Computed values

r2SCAN meta-GGA run on monoclinic Sc₄HfTiO₁₀ (#8), neutral vacant O site (Va_O) (site 5 of 10), 48-atom supercell, elemental reference states finished: defect formation enthalpy ΔHf = 6.9 eV
HSE06 hybrid DFT run on rhombohedral Ga₆AlAs₇ (#146), neutral vacant Ga site (Va_Ga) (site 2 of 2), 42-atom supercell, elemental reference states (remark: doubtful: it includes the strain energy of another functional's geometry) finished: defect formation enthalpy ΔHf = 4.5 eV